Crystal & Space group & Functional & Result \\
\hline
GaCr$_5$S$_8$ & Cm & HSE06 & calculated electronic band gap 2.0 eV \\
LiGdS$_2$ & I4$_1$/amd & HSE06 & calculated electronic band gap 2.9 eV \\
PbHgIn$_2$I$_4$ & C2/m & r2SCAN+rVV10 & effective electron mass in the b direction 0.30 mₑ; effective mass of electrons at an angle of 10° to the crystallographic a axis 0.32 mₑ; electron effective mass at 10° from the normal to the ab plane 0.37 mₑ \\
K2SrCdBiSb & Pmc21 & r2SCAN+rVV10 & magnitude of the Sb quadrupole coupling constant 264 MHz; highest Sb NQR frequency 70.9 MHz \\
Rb$_2$SrTa$_2$O$_7$ & I4/mmm & r2SCAN shifted to the HSE06 gap & photon energy at which the direct absorption coefficient reaches 1 μm⁻¹ 4.77 eV; calculated E$_{onset}$ − E$_g$ 1.16 eV; photon energy at which the direct absorption coefficient reaches 10 μm⁻¹ 5.36 eV; direct absorption coefficient at 589 nm 0.00 per μm; photovoltaic efficiency limit of a 0.5 μm film from direct optical transitions 0.0 % \\
Cs$_2$PuI$_2$Cl$_4$ & C2/m & r2SCAN+U & mean atoms-in-molecules (AIM) charge on Cs 0.88 e; mean atoms-in-molecules (AIM) charge on Pu 2.14 e; mean atoms-in-molecules (AIM) charge on I -0.57 e; mean atoms-in-molecules (AIM) charge on Cl -0.69 e \\
Ti$_2$Pt$_9$Ga & P4/mmm & r²SCAN & shear modulus 99.5 GPa; tensile modulus 263 GPa; Poisson ratio 0.32; density 17.7 g/cc; bulk modulus (K) 250 GPa; Ranganathan–Ostoja-Starzewski anisotropy index 0.23 \\
Ni6As & P4/mmm & r²SCAN & occupation n_3d per Ni atom 8.8; occupied Ni 3d band center relative to the Fermi level -2.22 eV; occupation n_4s per As atom 1.7; occupied As 4s band center relative to the Fermi level -12.53 eV; occupation n_4p per As atom 3.8; occupied As 4p band center relative to the Fermi level -5.11 eV \\